the gas-phase reaction RuO3 → RuO + O2
functional: RPBE//PBE0-D3(BJ)
remark: the same calculation in ωB97M-V missed its lab check on main-group barriers; the saddle lies below the separated products; the products need a change of spin
ΔH‡(298 K), single step: 306.3 kJ mol⁻¹